First-principles data

Calculations on orthorhombic Na<sub>2</sub>MnCl<sub>4</sub> in No. 55 with r²SCAN+U+rVV10 yield a calculated density of 2.61 g/cm3 and an E<sub>compound</sub> − E<sub>competing</sub> phases of 3 meV atom⁻¹. Experimentally, Na2MnCl4 (Pbam) has a density of 2.54 g/cm³ (Sr2PbO4 type, single crystal, X-ray density).